Computed values

DFT-r2SCAN predicts that MnCo<sub>2</sub>In<sub>2</sub> (Immm, orthorhombic) has a shear elastic modulus of 46 GPa and a Young's modulus E of 120 GPa.
DFT-r2SCAN gives Sr<sub>2</sub>Ti<sub>6</sub>O<sub>13</sub> (C2/m, monoclinic) a shear elastic modulus of 64 GPa and a Young's modulus E of 167 GPa.
r²SCAN+rVV10 gives MnIrO<sub>4</sub> (I4<sub>1</sub>md, tetragonal) a shear elastic modulus of 108 GPa and a Young's modulus E of 286 GPa.
DFT-r2SCAN predicts that Sr4SnN4 (P-1) has a shear elastic modulus of 34 GPa and a Young's modulus E of 88 GPa.
r²SCAN+U predicts that MoP2O7 (C2) has a shear elastic modulus of 50 GPa and a Young's modulus E of 134 GPa.
DFT-r2SCAN gives Sc<sub>2</sub>AsS (R-3m, rhombohedral) a shear elastic modulus of 66 GPa and a Young's modulus E of 160 GPa.
DFT-r2SCAN predicts that Rb2Mn3Te4 (Ibam) has a shear elastic modulus of 11 GPa and a Young's modulus E of 27 GPa.
DFT-r2SCAN gives CuCo<sub>4</sub>S<sub>8</sub> (F-43m, cubic) a shear elastic modulus of 28 GPa and a Young's modulus E of 77 GPa.
DFT-r2SCAN predicts that Mn3Ga2Al2 (C2/m) has a shear elastic modulus of 72 GPa and a Young's modulus E of 173 GPa.
r²SCAN+rVV10 gives Zn4Se3S (P-43m) a shear elastic modulus of 31 GPa and a Young's modulus E of 81 GPa.
DFT-r2SCAN predicts that Cd2SnSiN4 (Pmn21) has a shear elastic modulus of 65 GPa and a Young's modulus E of 172 GPa.
r²SCAN+U predicts that La2NiO4 (P42/ncm) has a shear elastic modulus of 54 GPa and a Young's modulus E of 143 GPa.
DFT-r2SCAN gives monoclinic Cu2HgSeSnTe3 (Cm) a shear elastic modulus of 21 GPa and a Young's modulus E of 54 GPa.
r²SCAN+rVV10 gives Y<sub>2</sub>SiTe (I4<sub>1</sub>/amd, tetragonal) a shear elastic modulus of 43 GPa and a Young's modulus E of 106 GPa.
r²SCAN+U gives BaSr<sub>2</sub>Y<sub>2</sub>Cu<sub>2</sub>PtO<sub>10</sub> (C2/m, monoclinic) a shear elastic modulus of 51 GPa and a Young's modulus E of 133 GPa.
DFT-r2SCAN predicts that AgAsO<sub>3</sub> (R-3, rhombohedral) has a shear elastic modulus of 32 GPa and a Young's modulus E of 88 GPa.